SevenNet-l3i5 (machine-learned potential) predicts that VHfTaSe₆ (R3) (remark: doubtful: it includes the strain energy of another functional's geometry) has an E_form of -0.92 eV/atom.
SevenNet-0 (machine-learned potential) predicts that Ba₂TiSnS₆ (P4mm) (remark: doubtful: it relaxed to a cell whose proportions differ from the given one's by over 8%) has an E_form of -1.35 eV/atom.
MACE-MPA-0 (machine-learned potential) predicts that LiZr3O6 (Cm) has an E_form of -3.18 eV/atom.
PET-OMAD-S (machine-learned potential) gives Nb₅Se₄ (I4/m) an E_form of -0.77 eV/atom.
r2SCAN meta-GGA gives Rb₂LiScH₆ (Fm3̄m) an E_form of -0.39 eV/atom.
r²SCAN+rVV10 predicts that C7H9NO2Se (P1) (remark: doubtful: it includes the strain energy of another functional's geometry) has an E_form of -0.13 eV/atom.
r2SCAN meta-GGA gives B4NAsSb2 (Amm2) an E_form of 0.52 eV/atom.
DFT-LDA predicts that ordered MgGe₀.₅Si₀.₅O₃ (Cc) (remark: doubtful: it includes the strain energy of another functional's geometry) has an E_form of -2.77 eV/atom.
r2SCAN meta-GGA gives Ba₄PBiSe (I4mm) an E_form of -1.25 eV/atom.
DFT-LDA gives Mn2Co3GaS8 (R-3m) (remark: not the ground state; doubtful: it includes the strain energy of another functional's geometry) an E_form of -0.66 eV/atom.
MACE-MPA-0 (machine-learned potential) predicts that orthorhombic Sb₂O₃ (Pccn) (remark: doubtful: it includes the strain energy of another functional's geometry) has an E_form of -1.48 eV/atom. When it is measured, the formation enthalpy is -165.4 kcal/mol (I, orthorhombic, 298 K).
MACE-MPA-0 (machine-learned potential) gives Cr₂Mo₅ (C2/m) an E_form of 0.07 eV/atom.
HSE06 hybrid DFT gives NiZrO₃ (R3̄) an E_form of -2.64 eV/atom.
MS1 predicts that Hf₆Al₂C (Fm3̄m) (remark: doubtful: it includes the strain energy of another functional's geometry) has an E_form of -0.34 eV/atom.
r2SCAN meta-GGA gives ordered Ba₀.₂₅Sr₀.₇₅HfO₃ (Amm2) (remark: doubtful) an E_form of -3.74 eV/atom.
DFT (PBEsol) predicts that Fe2Co3Pt2Ni (Amm2) has an E_form of -0.02 eV/atom.
BEEF-vdW gives ScPt₂Al (Fm3̄m) an E_form of -1.10 eV/atom.
DFT (PBEsol) predicts that Co₂Al₃ (P3̄m1) has an E_form of -0.44 eV/atom.
RPA@r²SCAN gives WRuCu (I4mm) an E_form of 0.20 eV/atom.
DFT (PBEsol) gives Cr₂ZnN (P6₃/mmc) an E_form of -0.32 eV/atom.
DFT (PBEsol) predicts that ZnVPO₆ (Cm) has an E_form of -2.05 eV/atom.
HSE06 hybrid DFT predicts that ordered Tl₂CTe₂.₅Se₀.₅ (C2) (remark: doubtful: it includes the strain energy of another functional's geometry) has an E_form of 0.25 eV/atom.
DFT (PBEsol) predicts that PtAuAg₂ (R3̄m) has an E_form of -0.04 eV/atom.
r2SCAN meta-GGA predicts that ordered Sn₀.₂₅Si₀.₂₅Ge₀.₅ (Pmc2₁) has an E_form of 0.07 eV/atom.
rev-vdW-DF2 predicts that Sc2OS2 (P4/nmm) (remark: doubtful: it includes the strain energy of another functional's geometry) has an E_form of -2.56 eV/atom.
PBEsol+D3(BJ) predicts that C8O4S2 (Pca21) (remark: doubtful: it includes the strain energy of another functional's geometry) has an E_form of -0.08 eV/atom.
PET-MAD-S 1.6 (machine-learned potential) predicts that CdSc4Sb4Se (R3m) has an E_form of -0.70 eV/atom.
MACE-MPA-0 (machine-learned potential) predicts that EuHg₂ (P6/mmm) has an E_form of -0.48 eV/atom.
DFT-LDA gives SrAl2P2 (P63/mmc) (remark: doubtful: it includes the strain energy of another functional's geometry) an E_form of -0.75 eV/atom.
rSCAN gives WTaTe4 (Cmm2) (remark: doubtful: it includes the strain energy of another functional's geometry) an E_form of -0.23 eV/atom.
DFT (PBEsol) predicts that Ta2VFe3 (P63/mmc) has an E_form of -0.27 eV/atom.
AM05 gives ordered LiCl₀.₅I₀.₂₅Br₀.₂₅ (I4̄) (remark: doubtful: it includes the strain energy of another functional's geometry) an E_form of -1.59 eV/atom.